Relaxed structures from a DFT study of the gas-phase protolysis MoF6 + CH3CH2OH → Mo(CH3CH2O)F5 + HF

They can include metastable forms and fragments. Learned potentials proposed many of the starting structures.

A free molecule (2 C, 5 F, 5 H, 1 Mo and 1 O atoms, singlet), relaxed in ωB97X-D3(BJ):
14
pbc="F F F"
Mo -0.268 1.075 1.376
C 0.562 -1.593 -1.196
H 0.332 -2.181 -2.097
H 1.65 -1.611 -1.034
H 0.067 -2.066 -0.335
C 0.066 -0.173 -1.39
H -1.028 -0.131 -1.52
H 0.552 0.331 -2.239
O 0.357 0.612 -0.233
F 0.199 -0.561 2.081
F -1.195 1.35 2.936
F 1.302 1.751 2.029
F -0.712 2.78 0.868
F -1.887 0.418 0.752
